Simulation summary

Q: What does r2SCAN+rVV10 give for RuCp2 adsorbed on bare In0.5Ga0.5As(110) (non-dissociative adsorption, θ = 0.69 nm⁻²) (remark: the alloy is an ordered stand-in)?
A: The shortest bond from adsorbate C to surface In is 2.78 Å, the largest change in C-C bond length on adsorption is 0.018 Å and the largest change in Ru-C bond length on adsorption is -0.014 Å.

Task: estimate the DFT (r2SCAN) result for Al (Fm-3m) (in tension along [221], other stresses relaxed).
Answer: shortest Al-Al distance (among the unstrained crystal's neighbours, at the highest stress) 2.76 Å and longest Al-Al distance (among the unstrained crystal's neighbours, at the highest stress) 3.18 Å

Task: estimate the optB88-vdW//rev-vdW-DF2 result for Ta(NH₂)Cl₅* → Ta(HCl)(NH)Cl₄* on the N-terminated ε-TaN(10-11) surface (remark: the same calculation in rev-vdW-DF2 missed its lab check; the barrier may be too low, as DFT didn't follow the whole path).
Answer: activation barrier from the adsorbed reactant 1.85 eV

Q: What does r2SCAN+rVV10 give for β-Si₃N₄(10-10) with 3.0 HF/nm² adsorbed on the bare surface (lateral cell area of 1.32 nm²) (remark: a rebuilt layer, which a real surface needn't reach; from a provisional projection)?
A: The mean ICOHP of the intact back bonds to Si before the modification (surface N bonded to 1 H of the added atoms) is -10.63 eV and the mean ICOHP of the intact back bonds to Si after the modification (surface N bonded to 1 H of the added atoms) is -8.55 eV.

Q: What does rev-vdW-DF2//r2SCAN+rVV10 give for the reaction phenol → C6H5O* + H* (by C-H scission) on clean Ru(0001) (lateral cell area: 1.01 nm²) (remark: not checked against measurements)?
A: The reaction energy (from the separated reactants to the adsorbed products) is -2.18 eV.

Task: estimate the PBE0-D3(BJ) on r2SCAN+rVV10 geometries result for the reaction In-O + HF → In-F + H-O of one molecule with one In-O bond in amorphous-phase In₂O₃ (one representative bond, d(In–O) = 2.14 Å, forming ∠In–O–In = 100° and 118°, attacked In bound to 6 O, leaving O to 3 In) (remark: a learned potential made the glass; the molecule falls apart with no barrier; the attacked bond doesn't fully break).
Answer: theoretical gap of the cell at Γ (in the product) 2.73 eV

Q: What does RPBE//rev-vdW-DF2 give for the surface reaction BCl* + H* → HCl* + B* on the Ir(111) surface (remark: only an estimate, as no saddle converged; the top lies below the separated reactants or products)?
A: The activation barrier from the separately adsorbed reactants is 1.91 eV.

Q: What does transition-state theory on RPBE//r2SCAN+rVV10 give for the ligand transfer F* + AlCl(CH3)2 → Cl* + AlF(CH3)2, which hands Cl to a top Zr atom (originally bonded to 5 F and 3 O) on fluorinated monoclinic ZrO2(-111), with 18.0 F per nm² (1.33 nm² cell) (remark: r2SCAN+rVV10 missed its lab check on barriers; a higher saddle may lie on the way; the barrier may be largely the molecule's release from another site; the products lie above the transition state; the starting site has a lower form; the surface is metastable, as it has a lower form)?
A: The log10 of the rate of crossing the barrier in s⁻¹ (from the gas at 1 Torr, per free site, 150 °C) is -9.5, the log10 of the rate of crossing the barrier in s⁻¹ (from the gas at 1 Torr, per free site, 250 °C) is -7.8 and the log10 of the rate of crossing the barrier in s⁻¹ (from the gas at 1 Torr, per free site, 350 °C) is -6.5.

Q: What does ωB97M-V//ωB97X-D3(BJ) give for gaseous ReF5⁻ (anion of: rhenium pentafluoride)?
A: The ground-state spin multiplicity is 4.

Task: estimate the ωB97M-V//ωB97X-D3(BJ) result for gaseous SSCl (name: chlorosulfidosulfur) (remark: not checked against measurements).
Answer: adiabatic ionization energy 9.07 eV

Task: estimate the rev-vdW-DF2 result for Si-terminated NiSi₂(111) with subsurface interstitial H (least strongly bound atom of the H adlayer (9.8 nm⁻², 5 per cell), lowest-energy site at a depth of up to 2.58 Å, other adatoms remaining on the surface).
Answer: largest displacement of a host atom (in the cell, from all its H atoms together) 0.58 Å and strain energy of the host lattice (in the cell, from all its H atoms together) 1.05 eV

Task: estimate the DD-PBE0 on r2SCAN geometries result for an extra In atom in hydrogenated amorphous silicon nitride (SiN:H) with 20% H (charge +1, mean over cells) (remark: not checked against measurements; the glass is a bond-switching model; the guest binds to a flaw of the glass in some cells).
Answer: barrier to migrate 10 Å from its lowest site 2.36 eV

Task: estimate the LAK on r2SCAN geometries result for an In atom (bonded to 5 O; to 6 O without the defect; 2.60 Å from the defect) at an O vacancy (charge +2; the missing O was bonded to 4 In; nearest metals In at 2.3 Å, In at 2.3 Å, In at 2.6 Å, In at 2.6 Å and In at 3.3 Å) in a-In–Ga–Zn–O with cation ratio In:Ga:Zn = 4:2:3 (remark: such values missed their lab check, which had only other elements; a learned potential made the glass).
Answer: quadrupole coupling C_Q of ¹¹⁵In -254 MHz

Q: What does unimolecular rate theory on ωB97M(2)//PBE0-D3(BJ) give for gaseous Al(CH3CH(CH3)O)(C2H5)2 (10 Pa in 100 Pa of N2) (remark: the same calculation in ωB97M-V missed its lab check on main-group rates)?
A: The log10 of the total one-step unimolecular decomposition rate in s⁻¹ (100 °C) is -9.7, the log10 of the total one-step unimolecular decomposition rate in s⁻¹ (200 °C) is -4.9, the log10 of the total one-step unimolecular decomposition rate in s⁻¹ (300 °C) is -1.7, the log10 of the total one-step unimolecular decomposition rate in s⁻¹ (400 °C) is 0.6 and the temperature at which the total one-step unimolecular decomposition rate reaches 0.01 s⁻¹ is 290 °C.

Task: estimate the hybrid DFT (HSE06) result for chlorine interstitial (Cl_i) in amorphous Ga-Zn oxide with Ga:Zn = 1:5 (mean over 3 sites with 2 Zn around the defect's anion, Fermi level at the conduction band minimum, against ½Cl2) (remark: a learned potential made the glass; not checked against measurements).
Answer: formation energy (charge -1) -1.64 eV

Q: What does scalar-relativistic CCSD(T) give for an isolated pair of neutral Xe and Re atoms (lowest electronic state found, relative to the separate atoms) (remark: not checked against measurements; lacks spin-orbit coupling, which matters here)?
A: The interaction energy (3.25 Å apart) is 0.234 eV, the interaction energy (3.5 Å apart) is 0.102 eV and the interaction energy (3.75 Å apart) is 0.031 eV.

Task: estimate the r2SCAN with semicore states result for an O atom (bonded to 2 In and 1 Ga at 1.85 to 2.13 Å) in amorphous In-Ga-O with In:Ga = 3:1 (defect-free, melt-quenched sample 3) (remark: such values missed their lab check; a learned potential made the glass).
Answer: quadrupole coupling C_Q of ¹⁷O 3.80 MHz

Task: estimate the rev-vdW-DF2 result for an ordered monolayer of the carboxylic acid C19H38O2 (R-COOH → RCOO* + ½ H2, R = octadecyl) on bare W(110) (4.04 molecules per nm², 2 per cell) (remark: this kind of calculation missed its lab check).
Answer: monolayer thickness (from the uncoated surface's top atom to the molecules', not counting H) 18.5 Å

Q: What does hybrid DFT (HSE06) give for B incorporated on the C sublattice (B(C)) in 3C-silicon carbide (F-43m) (remark: a lower state may be missing; not checked against measurements)?
A: The emission width at 300 K (electron capture at charge 0) is 0.45 eV.

Task: estimate the HSE06 ΔSCF on r2SCAN geometries result for As on O's site in β-Ga2O3 (C2/m) (charge +1, on the O site with 3 Ga at 1.84 to 1.94 Å, atom: As with 1 O at 1.94 Å and 3 Ga at 2.28 to 2.29 Å, part of the defect) (remark: such values missed their lab check).
Answer: core-level As 3d binding-energy shift (relative to As on Ga's site at charge +2) -3.70 eV

Q: What does r2SCAN-D4//ωB97X-D3(BJ) give for the gas-phase dissociation GeHF2Cl → GeHFCl + F (remark: not checked against measurements)?
A: The bond dissociation energy at 0 K is 5.28 eV.

Task: estimate the RPBE result for cubic zirconium nitride (ZrN) (Fm-3m) (under (001)[110] shear, all other stress components relaxed).
Answer: true shear stress (at 21% shear strain) 23.8 GPa, true shear stress (at 24.5% shear strain) 26.0 GPa, true shear stress (at 28% shear strain) 26.8 GPa, true shear stress (at 31.5% shear strain) 26.3 GPa and true shear stress (at 35% shear strain) 24.0 GPa

Q: What does DFT (r2SCAN) give for an O atom (neighbours Ga at 1.80 Å (which has 4 O), In at 2.13 Å (6 O), In at 2.23 Å (5 O), Zn at 2.36 Å (4 O); 2.6 Å from the defect) at an O vacancy holding two H (charge 0; as two H on metals; the missing O was bonded to 2 In and 1 Zn; nearest metals In at 2.0 Å, Zn at 2.3 Å, In at 2.4 Å, Ga at 2.8 Å and Ga at 3.4 Å) in a-In–Ga–Zn–O with cation ratio In:Ga:Zn = 3:2:1 (remark: such values missed their lab check; a learned potential made the glass)?
A: The quadrupole coupling C_Q of ¹⁷O is -3.53 MHz and the field-gradient asymmetry η is 0.71.

Q: What does rev-vdW-DF2 give for the reaction Ir(acac)(CO)* → Ir(CO)* + acac* on Al/Ir-terminated IrAl(110) (acac: acetylacetonate) (remark: this method missed its lab check; the barrier may be far too high, as the path may not begin at the reactant's lowest pose)?
A: The activation barrier from the adsorbed reactant is 0.86 eV.